Calculated properties

formula	case	theory	remark	result
Ge(001)–GeO₂ interface	O atom (bonded to 2 Ge at 1.75 to 1.78 Å with an angle of 135°; 3.6 Å from the defect's centre; 0.8 Å into the amorphous GeO2 from the interface) at a Ge dangling bond (backed by three Ge) (charge -1; 1.3 Å into the Ge from the interface) in a stack	r2SCAN ΔSCF on HSE06 geometries	atoms' shifts narrowly missed their lab check; one small model of the interface	O 1s BE shift vs. the same atom without the defect -0.60 eV
non-crystalline In–Ga–Zn oxide with [In]:[Ga]:[Zn] = 1:1:2	Ga atom (bonded to 4 O at 1.82 to 1.86 Å) (the highest in coupling of 3 such), quenched sample no. 7, free of defects	r2SCAN	such values missed their lab check; a learned potential made the glass	⁷¹Ga QCC (C_Q) 20.7 MHz; EFG asymmetry parameter η 0.72
one chlorine atom introduced into the amorphous Ta₇₅Si₂₅ structure	in one cell, at the highest saddle of the easiest endless path, with nearby atoms Si 2.34, Ta 2.37, Ta 2.38, Ta 2.40, Ta 2.80 Å away, without zero-point energy	r2SCAN	not checked against measurements; the glass itself settled at a site, which makes this unsure; a most stable site has a host atom moved to another place, and a lower one may have been missed; for H in metallic glasses such barriers are mostly above the measured ones; a learned potential made the glass	activation barrier for diffusion 2.79 eV
α-cristobalite SiO₂(101) surface with 4.9 NH₂ groups per nm²	etch step (*O)SiF3 + HF(g) → *OH + SiF4(g) (HF breaking the last Si-O back bond; once the site has reacted with 2 HF), supercell cross-section 1.63 nm²	HSE06-D3(BJ)//r2SCAN+rVV10 with a CCSD(T) cluster correction	r2SCAN+rVV10 missed its lab check on barriers; the surface is metastable, as it has a lower form	activation energy Ea with respect to the adsorbed reactant state 1.42 eV; transition-state energy relative to the separated reactants 0.71 eV; reverse activation energy relative to the adsorbed products 0.92 eV